Calculated properties

We ran BEEF-vdW on rev-vdW-DF2 geometries on an ordered monolayer of the phosphonic acid C4H11O3P (R-PO(OH)2 → RPO3H* + ½ H2, R = butyl) on clean copper (111) surface (4.55 molecules/nm², 1 per cell) (remark: this kind of calculation missed its lab check; such changes were mostly too negative) and found that its work function change upon coating is -0.99 eV. When Mo at the (10-11)[1-210] symmetric tilt grain boundary in hcp Ru (one solute atom per 0.66 nm²) is calculated with PBEsol (remark: the same calculation in r2SCAN missed its lab check), the energy change on moving the solute from a substitutional site in bulk Ru to the most stable segregation site is -0.24 eV. We ran ωB97M-V//ωB97X-D3(BJ) on the gas-phase dissociative ionization e⁻ + GeMe(NH2)3 → Ge(NH2)3 + CH3⁺ + 2 e⁻ (remark: not checked against measurements) and found that its reaction threshold energy from thermochemistry at 0 K is 13.07 eV. When the Hᵢ–V_N pair in GaN (charge +1, spin 1/2, about Cs symmetry, nucleus: N with 4 Ga at 1.90 to 1.96 Å, 3.89 Å from the atom with the most spin, mean of 2 alike) is calculated with DD-PBE0 on HSE06 geometries (remark: this charge is never the stable one), the ¹⁴N Fermi contact hyperfine constant is 3.58 MHz, the dipolar hyperfine coupling T of ¹⁴N (A∥ = A_iso + 2T) is 0.35 MHz, the e²Qq/h (¹⁴N) is 0.23 MHz and the Voronoi spin population of the atom is 0.006 electrons. When a Zn atom (neighbours O at 1.90, 1.95 and 2.03 Å; nearest metal Zn at 2.66 Å; 2.04 Å from the defect) at an O vacancy (charge +1; the missing O was bonded to 1 In and 3 Zn; nearest metals Zn at 2.0 Å, Zn at 2.2 Å, In at 2.4 Å, Zn at 2.8 Å and Zn at 3.4 Å) in indium zinc oxide (amorphous, 1 In per 3 Zn) is calculated with r2SCAN (remark: a learned potential made the glass; it may ionize in a larger cell; this form is never the stable one in HSE06), the s-orbital spin population in the atom's PAW sphere is 0.022 electrons, the p-orbital spin population in the atom's PAW sphere is 0.021 electrons and the d contribution to the atomic spin moment inside the PAW sphere is 0.029 electrons. When the gas-phase reaction ZrEt4 + H2O → ZrEt3(OH) + C2H6 is calculated with ωB97M(2)//PBE0-D3(BJ) (remark: not checked against measurements), the enthalpy of reaction at 298 K is -202.4 kJ/mol. When wurtzite AlN with Mg on 16.7% of the cation sites and Si on 16.7% of the cation sites (stress-free, one quasi-random Al32Mg8Si8N48 cell) is calculated with PBEsol (remark: the same calculation in r2SCAN+rVV10 missed its lab check), the optical dielectric constant normal to the c-axis is 4.60 and the high-frequency relative permittivity ε_∞ along c is 4.83. When Al at an W site in a-Ru₄₆W₂₈N₂₆ (avg. over sites) is calculated with RPBE on r2SCAN geometries (remark: not checked against measurements; a learned potential made the glass; only 1 site gave a value; sites were chosen for an easy hop of the host's atom), the attractive interaction energy with a neighbouring W vacancy (negative if repulsive) is 0.24 eV. We ran ωB97M-V//r2SCAN+rVV10 on the reaction O-H* + Si(OMe)4 → O-Si(OMe)3* + MeOH (first ligand exchange) on amorphous SiO₂ with 4.1×10¹⁴ OH/cm² (1.45 nm² surface cell) (remark: not checked against measurements; one patch of a glass that a learned potential made) and found that its E_ads of the unreacted molecule (negative = bound) is -1.28 eV, its energy of reaction between isolated reactants and isolated products is -0.56 eV, its reaction energy from separated reactants to separated products, best site found is -0.94 eV, its E(adsorbed products) − E(separated reactants), before desorption is -0.91 eV and its product desorption energy is 0.35 eV. When Ti-substituted HfO₂ with the tetragonal P42/nmc structure and an Ti cation fraction of 12.5% (fully relaxed Hf₂₈Ti₄O₆₄ supercell, one special quasi-random structure) is calculated with r2SCAN (remark: not checked against measurements; the tetragonal cell is distorted, and is tetragonal only on average; the cell is held, and may deform if free), the orientationally averaged ε_∞ is 4.87. We ran r2SCAN molecular dynamics on the recoil ejection of F from the surface of Si(100)-(2×1), with one F on each dimer atom (kick 25° from the outward normal at a random open azimuth to the F atom, which has 1 F-Si bond to the surface and is outermost, 1.18 nm² cell at 0 K, one trajectory after a recoil of 7.344 eV) and found that its instantaneous restoring force experienced by F at time 7.65 fs is 4.11 eV/Å, its instantaneous restoring force experienced by F at time 15.52 fs is 3.19 eV/Å, its instantaneous restoring force experienced by F at time 27.09 fs is 1.77 eV/Å and its instantaneous restoring force experienced by F at time 44.11 fs is 0.72 eV/Å. When N substituting for one W atom at a depth of 5.1 Å in Si-terminated tetragonal WSi₂(112) (N does not stay on-site when relaxed) is calculated with rev-vdW-DF2, the N height above the topmost atoms of the clean surface is -4.59 Å, the N displacement from the ideal lattice site is 1.25 Å, the distance from the nitrogen atom to its nearest silicon neighbor is 1.75 Å, the net charge on nitrogen (Bader partitioning) is -2.29 e and the maximum atomic displacement d_max in the host is 0.55 Å. We ran ωB97M-V//ωB97X-D3(BJ) on the gas-phase dissociative ionization e⁻ + AlMe(OEt) → Al(OEt)⁺ + CH3 + 2 e⁻ (remark: not checked against measurements) and found that its reaction threshold energy from thermochemistry at 0 K is 9.98 eV. We ran r2SCAN on an O atom (neighbours Zn at 1.94 Å (which has 4 O), In at 2.04 Å (5 O), In at 2.11 Å (6 O); 2.64 Å from the defect) at interstitial H (charge -1; as H on metal; nearest metals Ga at 1.6 Å, Ga at 2.9 Å, Ga at 3.1 Å, In at 3.2 Å and In at 3.2 Å) in amorphous In-Ga-Zn-O (In:Ga:Zn = 1:4:1) (remark: such values missed their lab check; a learned potential made the glass; usually not the lowest form at this charge; includes a lasting rearrangement of the glass) and found that its ¹⁷O quadrupole coupling C_Q (eQV_zz/h) is 5.31 MHz and its quadrupolar asymmetry is 0.21. We ran PBEsol (partly with r2SCAN force constants) + T-matrix and Boltzmann transport on Y on C's site in 4H-SiC in P63mc (4H polytype, quasi-cubic (k) C site, charge +3, Y relaxed off the site, like an interstitial beside a vacancy, no free-carrier scattering, 1e20 defects/cm³, averaged over directions) (remark: the same calculation in r2SCAN missed its lab check on dopants that give free carriers; the defect's scattering is probably a little low; from a small supercell, whose images affect the defect strongly; sensitive to a small gap between the defect's levels) and found that its phonon thermal conductivity k_ph at room temperature for a Casimir length of 20 nm is 19.2 W/mK, its phonon thermal conductivity k_ph at room temperature for a Casimir length of 100 nm is 33.6 W/mK and its phonon thermal conductivity k_ph at room temperature for a Casimir length of 1000 nm is 51.1 W/mK. When a C atom (bonded to 3 H and In, and to Hf of the surface) of intact adsorbed InMe3 on bare, unpassivated (-111) surface of the monoclinic polymorph of HfO₂ (at a coverage of 0.76/nm²) is calculated with r2SCAN ΔSCF on r2SCAN+rVV10 geometries (remark: its lab check passed, but had no case like this), the binding energy E_b of the carbon 1s level with respect to the vacuum level of the surface without adsorbates (calibrated to one measured line) is 288.58 eV. We ran ωB97M-V//ωB97X-D3(BJ) on gaseous MoI4⁺ (cation of: molybdenum tetraiodide) and found that its spin multiplicity of the ground state is 2. We ran CCSD(T)//ωB97X-D3(BJ) on dissociative electron attachment to gas-phase Zr(SH)₄ yielding rearranged Zr(SH)₃⁻ and SH (remark: not checked against measurements) and found that its reaction threshold energy from thermochemistry at 0 K is 0.37 eV. We ran r2SCAN+rVV10 on adsorbed Ir cluster of size n = 6 on Ta(110) (lowest total energy among the structures sampled, no cluster-surface reaction) (remark: this method missed its lab check) and found that its cluster binding energy per atom vs. separated adatoms on the surface (positive = bound) is -0.12 eV, its adatom detachment energy (one atom, final state an isolated adatom) is -0.08 eV, its ΔE per atom relative to bulk metal is -0.73 eV, its average binding energy per atom of the supported cluster, free-atom reference (positive = bound) is 8.31 eV, its ΔE of fission into supported clusters of size 4 and 2 is 0.16 eV and its ΔE of fission into supported clusters of size 3 and 3 is 0.22 eV. When TlMo6S8 in R-3 (r2SCAN structure) is calculated with PBEsol, the areal ballistic conductance for transport normal to the (0001) plane is 0.181 ×10¹⁵ S/m², the areal ballistic conductance for transport normal to the (10-10) plane is 0.198 ×10¹⁵ S/m², the areal ballistic conductance for transport normal to the (11-20) plane is 0.195 ×10¹⁵ S/m² and the areal ballistic conductance for transport normal to the (10-11) plane is 0.195 ×10¹⁵ S/m². When O/Al(100) with 6.3 O atoms nm⁻² adsorbed on the originally clean surface (1.27 nm² surface cell) is calculated with r2SCAN+rVV10 (remark: a rebuilt layer, which a real surface needn't reach), the mean net atomic charge (Bader) of added O with 3 Al neighbours is -1.80 e and the mean length of the O-Al bonds formed by added O with Al coordination number 3 is 1.867 Å. We ran rev-vdW-DF2 on an ordered monolayer of the thiol C6H6S (R-SH → RS* + ½ H2, R = phenyl) on clean molybdenum (110) surface (4.09 molecules/nm², 2 per cell) (remark: this kind of calculation missed its lab check) and found that its SAM thickness (uncoated surface's top atom to molecules' top atom, H atoms excluded) is 6.3 Å. When an isolated Mg⁰–Se⁰ atom pair (putative electronic ground state) is calculated with scalar-relativistic r2SCAN, the highest occupied molecular orbital (HOMO) energy at r = 0.5 Å is -4.91 eV, the highest occupied molecular orbital (HOMO) energy at r = 0.6 Å is -5.67 eV, the highest occupied molecular orbital (HOMO) energy at r = 0.7 Å is -5.76 eV, the highest occupied molecular orbital (HOMO) energy at r = 0.8 Å is -5.83 eV, the highest occupied molecular orbital (HOMO) energy at r = 0.9 Å is -5.82 eV and the highest occupied molecular orbital (HOMO) energy at r = 1 Å is -5.78 eV. When an isolated P⁰–Cu⁰ atom pair (unrestricted formalism, lowest electronic state obtained) is calculated with scalar-relativistic r2SCAN, the ⟨S²⟩ value at R = 1.1 Å is 2.01, the ⟨S²⟩ value at R = 1.2 Å is 2.01, the ⟨S²⟩ value at R = 1.3 Å is 2.01, the ⟨S²⟩ value at R = 1.4 Å is 2.01, the ⟨S²⟩ value at R = 1.5 Å is 2.01 and the ⟨S²⟩ value at R = 1.6 Å is 2.01. We ran r2SCAN+rVV10//rev-vdW-DF2 on dissociation of adsorbed CH₂N into adsorbed HCN and an adsorbed H atom on Si-terminated MnP-type RhSi(011) (axes b < a < c) (remark: the same calculation in rev-vdW-DF2 missed its lab check) and found that its activation energy from the adsorbed reactant is 0.92 eV. When the gas-phase reaction Ni(vtms)(CO)3 → Ni(vtms)(CO)2 + CO (vtms: vinyltrimethylsilane) is calculated with ωB97M(2)//PBE0-D3(BJ) (remark: this method missed its lab check), the enthalpy of bond dissociation at 298 K is 109.6 kJ/mol. We ran rev-vdW-DF2//r2SCAN+rVV10 on the reaction AlBr3* → Al vacancy + AlBr3(g) at a top Al atom (originally bonded to 2 O and 2 F) on F-covered amorphous Al₂O₃ (7.2 F atoms/nm²) (1.11 nm² surface cell) (remark: not checked against measurements; a state may be metastable; one patch of a glass that a learned potential made; the surface is metastable, as it has a lower form) and found that its energy to desorb the etch product is 1.37 eV. We ran PBEsol on tetragonal (P42/nmc) ZrO2 (clamped to the polar phase's (111) plane at +2% biaxial strain, in its own lowest orientation) (remark: the same calculation in r2SCAN+rVV10 missed its lab check; functionals disagree widely) and found that its mean static relative permittivity at constant strain is 80.3, its out-of-plane static permittivity at fixed strain, fourfold axis about 55° from the film normal is 34.2, its lowest eigenvalue of the clamped static dielectric tensor is 18.6, its middle principal static relative permittivity at fixed strain is 45.3 and its largest principal static relative permittivity ε^S is 177.0. We ran r2SCAN on an interstitial O₂ molecule in a-InGaZnO of composition In:Ga:Zn = 1:3:6 (void-adjacent site where it sits as triplet O₂ in charge state 0, neither O bonded to a metal) (remark: a learned potential made the glass; not checked against measurements, and a related check on crystals missed; one site in one model) and found that its effective correlation energy U is -0.34 eV. When the gas-phase dissociative ionization e⁻ + Te(CF3)Cl → Te(CF3) + Cl⁺ + 2 e⁻ is calculated with CCSD(T)//ωB97X-D3(BJ) (remark: not checked against measurements), the reaction threshold energy from thermochemistry at 0 K is 15.43 eV. We ran r2SCAN+rVV10 on Ge-substituted Hf₀.₅Zr₀.₅O₂ with the tetragonal P42/nmc structure and an Ge cation fraction of 6.25% (epitaxially strained to the (111) plane of the polar phase at -1% biaxial strain, in its own lowest-energy orientation, single Hf₁₅Zr₁₅Ge₂O₆₄ SQS) (remark: the tetragonal cell is distorted, and is tetragonal only on average) and found that its effective coordination number (ECN) of Ge is 4.0, its average bond distance of Ge to its bonded neighbors is 1.785 Å, its effective coordination number (ECN) of Hf is 6.3, its average bond distance of Hf to its bonded neighbors is 2.116 Å, its effective coordination number (ECN) of Zr is 6.6 and its average bond distance of Zr to its bonded neighbors is 2.148 Å. We ran rev-vdW-DF2 on MoO(OH)Br₂ adsorbed on the (110) facet of Mo₃Si with Si as the terminating layer (remark: this method missed its lab check) and found that its ΔE_form (ref. Mo(s), HBr(g), H₂O(g), H₂(g)) is -4.03 eV.